Calculated properties

We ran r²SCAN on AlCuMgNi (F-43m) and found that its intrinsic resistivity at 300 K is 5.1 uOhm cm.

When BCuS2 (I-42d) (uniaxial [110] strain of -1%) is calculated with vdW-DF, the strain energy Es is 0.678 meV/atom and the axial stress under uniaxial loading (tensile positive) is -1.434 GPa.

When CaCl4Sr (P4/nmm) (2/2 superlattice) is calculated with GGA-PBEsol, the average electronic part of the relative permittivity is 3.118, the direction-averaged n(0) is 1.766 and the birefringence (ne − no) is 0.002.

We ran r²SCAN+D3(BJ) on WTiSe3Te (P3m1) (-1.5% biaxial strain in the (0001) plane) and found that its lowest ω_opt(Γ) (< 0 if imaginary) is 14.41 1/cm.

When Co2NiRuSi8 (P4/mmm) (biaxially strained by +1% in the (001) plane) is calculated with PET-OMat-S (machine-learned potential), the average volume per atom is 13.7 Å³/atom.

When Al5N2As3 (Cm) is calculated with PET-OMAD-S (machine-learned potential), the lowest ω_opt(Γ) (< 0 if imaginary) is 88.88 1/cm.

We ran LDA on hexagonal erbium disilicide (remark: not the ground state) and found that its density of states N(E) averaged over approximately EF ± 0.2 eV is 5.021 states/eV per atom, its average electron speed at the Fermi level is 0.450 10⁵ m/s, its spin polarization P close to the Fermi level is -94.00 % and its highest spin magnetic moment among all atomic sites is 2.332 μB.

When Mo3Ni (Pm-3n) is calculated with PET-OMat-S (machine-learned potential), the G_VRH is 84.99 GPa, the Hill Young's modulus EH is 227.8 GPa, the single-crystal elastic constant C11 is 395.5 GPa, the single-crystal elastic constant C12 is 159.4 GPa, the single-crystal elastic constant C44 is 68.05 GPa and the highest zone-center phonon frequency of the computed cell is 286.2 1/cm.